Computed values

AM05 gives a Se atom occupying an O lattice site (next to 4 Ca) in Ca2Ru2O7 in I41/amd, No. 141 (1/28 substitution) a density of states within about 0.4 eV of the Fermi level of 0.567 states/eV per atom.
HSE06 predicts that As substituting for Te (5-fold site) in a sheet of InSbTe2 (1 in 16) has a density of states within about 0.4 eV of the Fermi level of 0.289 states/eV per atom.
HSE06 gives a neutral interstitial O atom in HfIrRh2 in P4/mmm, No. 123 (periodic cell with 32 atoms) a density of states within about 0.4 eV of the Fermi level of 0.468 states/eV per atom.
PBEsol predicts that MgTi2Nb in P4/mmm has a density of states within about 0.4 eV of the Fermi level of 1.264 states/eV per atom.
PBEsol gives an Au atom occupying an Ir lattice site in Mg2IrAl3 in R-3m, No. 166 (1/8 substitution) a density of states within about 0.4 eV of the Fermi level of 0.374 states/eV per atom.
PBEsol predicts that Au4Cu3 in I4/mmm, No. 139 has a density of states within about 0.4 eV of the Fermi level of 0.297 states/eV per atom.
vdW-DF-C09 gives NbMoCoAl9 in P312, No. 149 a density of states within about 0.4 eV of the Fermi level of 0.660 states/eV per atom.
r2SCAN+rVV10 predicts that a neutral Ga antisite on the Cu site in Ni3Cu2Ga in Cmmm, No. 65 (periodic cell with 36 atoms) has a density of states within about 0.4 eV of the Fermi level of 0.557 states/eV per atom.